beta-Si3N4 (0001) (clean surface), C atom (bonded to 3 H and N; C-N 1.50 Å) of intact adsorbed Sn(NMe2)4, surface coverage 0.67 nm⁻² by r2SCAN ΔSCF on r2SCAN+rVV10 geometries (remark: not checked against measurements; the surface is metastable, as it has a lower form) → C 1s binding energy shift with respect to C bound to 3 H and one N in gas-phase TDMASn -0.42 eV, initial-state contribution to ΔEB(C 1s), referenced to the C site with one N and 3 H neighbors in Sn[N(CH3)2]4(g) 0.84 eV, ΔEFS, final-state part of the C 1s CLS referenced to C bound to 3 H and N in gaseous Sn(N(CH3)2)4 -1.26 eV
α-cristobalite SiO2(101) slab with a surface F density of 4.9 atoms/nm², C atom (bonded to 3 H and N; one of 4 alike) of intact adsorbed SiMe2(NMe2)2, surface coverage 0.61 nm⁻² by r2SCAN ΔSCF on r2SCAN+rVV10 geometries (remark: not checked against measurements) → C 1s core-level shift with respect to C bound to 3 H and N in gaseous bis(dimethylamino)dimethylsilane 0.85 eV, C 1s XPS binding energy shift due to initial-state effects, relative to C attached to 3 H and N in bis(dimethylamino)dimethylsilane (BDMADMS) vapor 1.62 eV, C 1s ΔEB, final-state part (ref. C bonded to 3 H and 1 N in SiMe2(NMe2)2 gas) -0.77 eV
clean amorphous Al2O3 surface, C atom (bonded to 3 H, and to Al of the surface) of intact adsorbed InMe3, surface coverage 0.90 nm⁻² by PBEsol ΔSCF on r2SCAN+rVV10 geometries (remark: not checked against measurements; one small patch, and a learned potential made the glass; partly dissociated, with a bond stretched by over 18%; at best metastable, as a reacted form is lower) → C 1s core-level shift relative to C bonded to 3 H and In in gas-phase InMe3 -0.12 eV
SiO2 on 4H-SiC(1-100), C atom (bonded to 1 O at 1.52 Å and 3 Si at 1.89 to 1.93 Å; 2.1 Å from the defect's centre; 0.3 Å into the 4H-SiC from the interface) at interstitial H (charge +1; 1.3 Å into the amorphous SiO2 from the interface) in a stack by HSE06 ΔSCF (remark: atoms' shifts narrowly missed their lab check; one small model of the interface) → defect-induced shift in the C 1s binding energy of the same atom 1.23 eV
amorphous HfO2 surface with F at an areal density of 6.7 atoms/nm², C atom (bonded to 3 H and C; C-C 1.52 Å) of intact adsorbed Ru(EtCp)2, surface coverage 0.84 nm⁻² by HSE06 ΔSCF on r2SCAN+rVV10 geometries (remark: not checked against measurements; one small patch, and a learned potential made the glass; the surface is metastable, as it has a lower form) → core-level C 1s binding-energy shift (relative to C bonded to 3 H and C in gaseous Ru(EtCp)2) -0.27 eV
(0001) face of ruthenium with 25% of its hcp hollows filled by oxygen in a 2×2 superstructure, C atom (bonded to H, 2 C and Hf; one of 8 alike) of intact adsorbed Hf(MeCp)2Me(OMe), surface coverage 0.57 nm⁻² by PBEsol ΔSCF on r2SCAN+rVV10 geometries (remark: not checked against measurements; at best metastable, as a reacted form is lower) → core-level C 1s binding-energy shift (relative to C bonded to H, 2 C and Hf in gaseous Hf(MeCp)2Me(OMe), a mean over 8 such atoms, after adding the adsorbate-free surface's work function) -0.08 eV